DFT results

gold at the Σ9 (114)[1$\bar{1}$0] symmetric tilt grain boundary in bcc molybdenum, Mo-site substitution, d = 1.9 Å from the GB plane, GB area per solute 0.84 nm² by r²SCAN (remark: this method missed its lab check) -> E$_{seg}$ vs. substitutional solute in bulk Mo (E$_{seg}$ < 0: segregation favored) -0.78 eV
Ni at the coincidence interface of Mo(110) with Ti-terminated TiN(111), one solute atom per 0.98 nm², matched at 14:13 surface cells, rotated by 0.8°, TiN strained by 0.2% and -2.7% by r²SCAN (remark: not checked against measurements; an idealized interface, with no sites tried inside the TiN) -> ΔE$_{seg}$ for the most stable segregation site, bulk Mo substitutional reference (negative = attractive) -0.44 eV
interfacial P in the Mo(110)/SiO$_2$(0001) coincidence interface (crystalline SiO$_2$, α-quartz structure, O-terminated), interfacial solute density of one atom per 1.19 nm², 17:6 surface cells in coincidence at 4.7°, SiO$_2$ side strained by -0.9% and -4.3% by RPBE (remark: not checked against measurements; an idealized interface, with no sites tried inside the SiO2; the partner has distorted) -> ΔE$_{seg}$ for the most stable segregation site, bulk Mo substitutional reference (negative = attractive) -1.26 eV
Re segregant at the coincidence interface between Mo(110) and β-Si$_3$N$_4$(0001), interfacial solute density of one atom per 1.05 nm², 15:2 surface cells in coincidence at 19.5°, Si$_3$N$_4$ side strained by 3.6% and 1.5% by GGA-PBEsol (remark: not checked against measurements; an idealized interface, with no sites tried inside the Si3N4) -> ΔE$_{seg}$ for the most stable segregation site, bulk Mo substitutional reference (negative = attractive) -0.43 eV